First-principles data

With HSE06, we obtain for a neutral tellurium vacancy (next to 6 Y) in calcium yttrium telluride (CaY2Te3) (space group P-3m1, No. 164) (24 atoms per supercell, pure elements as reference) (remark: doubtful: it includes the strain energy of another functional's geometry) a defect formation enthalpy ΔHf of 3.88 eV.
Calculations on a neutral Se vacancy (site 4 of 7) in Y4ScSe7 (space group Cm) (36-atom cell) with PBEsol yield an electronic DOS in a window of about ±0.4 eV centered on the Fermi energy of 0.303 states/eV per atom.